Task: estimate the r2SCAN+SOC result for the (010) surface plane of SrAgAl$_2$Si (Imm2) (6.6 Å thick).
Answer: surface energy 1.0 J/m2

Q: What does DFT (PBEsol) give for the (11$\bar{2}$0) surface plane of ordered Sn$_{0.25}$Ge$_{0.75}$ (R3m) (4.2 Å slab, dangling bonds saturated with H)?
A: The electron affinity is 3.3 eV.

Task: estimate the hybrid DFT (HSE06) result for CuN6O12PbTl2 (Fmmm).
Answer: density of states within about 0.4 eV of the Fermi level 0.000 states/eV per atom and largest spin moment on one atom 0.681 μB

Task: estimate the r2SCAN+SOC result for a neutral titanium antisite on the indium site (TiIn) in Ti$_6$InBi (Amm2) (32-atom host supercell).
Answer: density of states within about 0.4 eV of the Fermi level 1.171 states/eV per atom

Q: What does WC give for Au substituting for Mg in Rb3MgH5 (I4/mcm) (1 in 4)?
A: The net spin moment of the cell is 1 μB and the largest spin moment on one atom is 0.289 μB.

Task: estimate the WC result for the (010) surface plane of ordered Sn$_{0.4}$Ge$_{0.6}$S$_{0.4}$Se$_{0.6}$ (Cm) (4.0 Å thick) (remark: doubtful: it includes the strain energy of another functional's geometry).
Answer: surface energy 0.2 J/m2

Task: estimate the hybrid DFT (HSE06) result for a copper-on-nickel substitution (Cu$_\text{Ni}$) in VNi$_2$Al (P4/mmm) (on 1 of 16 sublattice sites).
Answer: density of states within about 0.4 eV of the Fermi level 0.603 states/eV per atom

Q: What does DFT (PBEsol) give for AgPdAu$_2$Sn$_{16}$ (P2)?
A: The density of states within about 0.4 eV of the Fermi level is 0.406 states/eV per atom and the energy of mixing from PdAuSn8 and AgAuSn8 in the P2/c structure is -0.392 meV/atom.

Q: What does DFT (r2SCAN) give for a neutral selenium antisite on the sulfur site (SeS) (site 1 of 2) in ordered CdS$_{0.6}$Se$_{0.4}$ (C2) (30-atom host supercell)?
A: The mean outward shift of the defect site's first shell of neighbours is 0.087 Å and the largest shift of a host atom is 0.090 Å.

Q: What does DFT (r2SCAN) give for Ta$_5$Nb$_2$N$_7$ (P$\bar{6}$m2)?
A: The formation energy is -1.3 eV/atom.

Task: estimate the rigid-ion Morse (force field) result for Ba$_5$SrZrO$_8$ (Immm).
Answer: shear modulus (Hill average) 32.55 GPa, Young's modulus (Hill average) 82.47 GPa, highest zone-centre vibration of the computed cell 652.8 cm⁻¹, energy of mixing from Sr6ZrO8 and Ba6ZrO8 in the Fm-3m structure 7.414 meV/atom, Poisson's ratio (Hill average) 0.267 and longitudinal speed of sound in a polycrystal 4.370 km/s

Task: estimate the DFT (r2SCAN) result for the (11$\bar{2}$0) surface plane of Nb$_2$AuC (R3m) (6.2 Å thick).
Answer: calculated band gap 0.0 eV